DFT results

According to r²SCAN+rVV10, neutral antisite silicon on the tungsten sublattice (SiW) (15-fold site) in W$_9$NiSi$_6$ (C2, monoclinic) (32-atom cell) has a density of states within about 0.4 eV of the Fermi level of 0.465 states/eV per atom.
At the HSE06 level, lanthanum incorporated on the strontium sublattice (LaSr) in SrZnF$_5$ (C2/c, monoclinic) (1 in 4) (remark: doubtful: the average over energy may be far from the value at the Fermi level itself, and can even change the other way) shows a density of states within about 0.4 eV of the Fermi level of 0.350 states/eV per atom.
According to r²SCAN+D3(BJ)+SOC, Ti2Ir2Au (P4/mbm) has a density of states within about 0.4 eV of the Fermi level of 0.542 states/eV per atom.
According to HSE06, calcium incorporated on the platinum sublattice (CaPt) in PtTe (R$\bar{3}$m, rhombohedral) (7.14% Ca) has a density of states within about 0.4 eV of the Fermi level of 0.425 states/eV per atom.
At the LDA level, P substituting for C (site 2 of 6) in HfNb7C6Si2 (P3m1) (16.7% P) shows a density of states within about 0.4 eV of the Fermi level of 0.427 states/eV per atom.
At the SOGGA level, iridium incorporated on the niobium sublattice (IrNb) in C15 NbCr$_2$ (1 in 8) shows a density of states within about 0.4 eV of the Fermi level of 1.117 states/eV per atom.
According to TASK, magnesium incorporated on the hafnium sublattice (MgHf) in B1 hafnium nitride (1 in 27) has a density of states within about 0.4 eV of the Fermi level of 0.241 states/eV per atom.
At the r2SCAN level, Li2Ni13Au5 (P1) (close pair) shows a density of states within about 0.4 eV of the Fermi level of 0.944 states/eV per atom, a spin polarisation near the Fermi level of -67.03 %, a net spin moment of the cell of 8.472 μB and a largest spin moment on one atom of 0.806 μB.
According to MS-B86bl, neutral antisite magnesium on the nickel sublattice (MgNi) (16-fold site) in MgNi$_3$ (P$\bar{4}$m2, tetragonal) (24-atom cell) has a density of states within about 0.4 eV of the Fermi level of 0.923 states/eV per atom.
At the SCAN+rVV10 level, Pt$_3$Cu$_4$ (R3, rhombohedral) shows a density of states within about 0.4 eV of the Fermi level of 0.684 states/eV per atom.
According to HSEsol, silver incorporated on the platinum sublattice (AgPt) in Sr$_2$CaPt$_6$PdB$_2$ (C2/m, monoclinic) (1 in 18) has a density of states within about 0.4 eV of the Fermi level of 0.194 states/eV per atom.
According to LDA, Mo3Ni (Pm-3n) has a density of states within about 0.4 eV of the Fermi level of 1.066 states/eV per atom.